Calculated properties

According to r2SCAN+U, silver copper fluoride (AgCuF3) (C2/c, no. 15) has a nearest-neighbour Cu–F distance of 1.89 angstrom and a nearest-neighbour Ag–F distance of 2.36 angstrom. According to r²SCAN, yttrium cobalt tin carbide (YCo2SnC) (Cmcm, no. 63) has a nearest-neighbour Co–C distance of 1.71 angstrom, a nearest-neighbour Co–Sn distance of 2.53 angstrom and a nearest-neighbour Y–C distance of 2.67 angstrom.